Calculated properties

When the recoil ejection of As from the surface of bare GaAs(110) slab (kick along the outward normal to the As atom, which has 3 As-Ga bonds to the surface and is outermost, 1.35 nm² cell at 0 K) is calculated with DFT (r2SCAN), the mean length of its As-Ga bonds to the surface (before the kick) is 2.44 Å, the q(As) of the kicked atom (Bader partitioning, before recoil) is -0.60 e and the mean partial charge from Bader analysis on the gallium attached to it before momentum transfer is 0.66 e.